DFT results

When the etch step (*O)2Si(OH)2 + H2O(g) → (*O)Si(OH)3 + *OH (H2O breaking the Si-O back bond; once the site has reacted with 1 H2O) on noncrystalline SiO2 surface with 4.1 OH per 100 Å² (at the Si that starts bonded to O at 1.61, O at 1.63, O at 1.63 and O at 1.63 Å, whose 1.63 Å bond breaks, 1.45 nm² cell) is calculated with HSE06-D3(BJ)//r2SCAN+rVV10 (remark: not checked against measurements; one patch of a glass that a learned potential made; one site of one small amorphous model; the surface is metastable, as it has a lower form), the adsorption energy before reaction (negative if bound) is -0.72 eV, the reaction energy (from the separated reactants to the product) is -0.18 eV and the reaction energy (from the separated reactants to the product, at the best site found) is -0.34 eV.
We ran rev-vdW-DF2//r2SCAN+rVV10 on the etch step (*Si)GeCl3 + Cl2(g) → *SiCl + GeCl4(g) (Cl2 breaking the last Ge-Si back bond) on Si(111) with one H on each top Si atom (1.15 nm² cell) (remark: not checked against measurements) and found that its adsorption energy before reaction (negative if bound) is -0.27 eV and its reaction energy (from the separated reactants to the separated products) is -2.33 eV.
We ran rev-vdW-DF2//r2SCAN+rVV10 on the reaction Hf-N-H* + WF6 → Hf-N-WF5* + HF (next cycle's ligand exchange; following N-H* + HfCl4 → N-HfCl3* + HCl and then N-HfCl3* + NH3 → N-HfCl2(NH2)* + HCl and then N-HfCl2(NH2)* + NH3 → N-HfCl(NH2)2* + HCl and then N-HfCl(NH2)2* + NH3 → N-Hf(NH2)3* + HCl; the grafted Hf is bonded to one N and two NH2 of the surface) on β-Si3N4(0001), surface coverage 6.0 NH2 nm⁻² and 6.0 NH nm⁻² (1.50 nm² cell) (remark: not checked against measurements) and found that its adsorption energy before reaction (negative if bound) is -1.43 eV.
We ran RPBE//r2SCAN+rVV10 on the reaction Ge-H* + InMe3 → Ge-InMe2* + CH4 (ligand exchange on a hydrogen-ended surface) on Ge(100)-(2×1), with one H on each dimer atom (1.28 nm² cell) (remark: not checked against measurements) and found that its adsorption energy before reaction (negative if bound) is 0.36 eV, its reaction energy (from the separated reactants to the separated products) is -0.97 eV, its reaction energy (from the separated reactants to the adsorbed products, before desorption) is -0.93 eV and its desorption energy of the gaseous product is -0.04 eV.
When the etch step (*Si)2(*SiH)GeH + Cl2(g) → (*Si)2GeHCl + *SiHCl (Cl2 breaking the Ge-Si dimer bond) on Si0.5Ge0.5(100)-(2×1) with its dimer atoms each bearing one H (at a site where one Ge atom starts bonded to H at 1.54, Si at 2.40, Si at 2.41, Si at 2.44 Å, 1.22 nm² cell) is calculated with r2SCAN+rVV10 (remark: not checked against measurements; one random arrangement of the alloy), the adsorption energy before reaction (negative if bound) is -0.26 eV, the reaction energy (from the separated reactants to the product) is -3.21 eV and the reaction energy (from the separated reactants to the product, at the best site found) is -3.36 eV.
When the reaction SiHCl(g) → SiHCl* (addition to dangling bonds; the Si atom bridges the two sites) at two neighbouring top atoms (bare C and bare C) on 4H-SiC(000-1) with H on all other sites (0.98 nm² cell) is calculated with ωB97M-V//r2SCAN+rVV10 (remark: not checked against measurements; one of the step's bonds has already formed), the adsorption energy before reaction (negative if bound) is -3.05 eV.